dinickel silicide (space group #62), dissolved Ru, chemical potentials bounded by the elemental phases or spontaneous vacancy formation, competing compounds not considered
functional: RPBE on r2SCAN geometries
remark: the same calculation in r2SCAN missed its lab check
Ni-rich equilibrium activation enthalpy of diffusion via V_Ni, with its most stable site as the zero of energy: 2.37 eV
equilibrium activation energy for diffusion by the Ni vacancy mechanism, relative to its most stable site (Si-rich limit): 1.59 eV

4H-silicon carbide, pair made of a sulfur-for-carbon substitution and a nitrogen interstitial, 4H polytype, charge 0, spin 1/2, on the hexagonal site of C, about C1 symmetry, nucleus: N with 1 S at 1.59 Å and 2 Si at 1.71 to 1.73 Å, part of the defect, 3.07 Å from the atom with the most spin
functional: HSE06
remark: this charge is never the stable one; the sign means little, as η is near 1
quadrupolar coupling constant CQ for nitrogen-14: 3.40 MHz
nuclear quadrupole coupling asymmetry η: 0.94

Ir(COD)(Cp)(ads) → Ir(cyclo[CH₂CH₂CHCHCH₂CHCHCH])(Cp)(ads) + H(ads) on Ir(100), cod: 1,5-cyclooctadiene
functional: RPBE//rev-vdW-DF2
remark: this method puts whole depositions too far uphill; an adsorbate's ring lies on the surface, and has nearly left its metal
ΔE of reaction with adsorbates at infinite separation: -1.65 eV

NH₂/NH-terminated a-Si₃N₄ (4.3 NH₂ nm⁻², 4.3 NH nm⁻²), etch step (*N)2SiF2 + HF(g) → (*N)SiF3 + *NH (HF breaking the Si-N back bond; once the site has reacted with 1 HF), Si center, neighbors before reaction F (1.59 Å), F (1.60 Å), N (1.72 Å) and N (1.73 Å), scission of the 1.72 Å bond, 1.16 nm² cell
functional: RPBE//r2SCAN+rVV10
remark: r2SCAN+rVV10 missed its lab check on barriers; its edge-sharing tetrahedra may be unusually reactive; one patch of a glass that a learned potential made; one site of one small amorphous model; the surface is metastable, as it has a lower form
activation barrier relative to the adsorbed reactants: 1.36 eV
saddle-point energy relative to the separated-reactant asymptote: 0.95 eV
reverse activation energy: 1.60 eV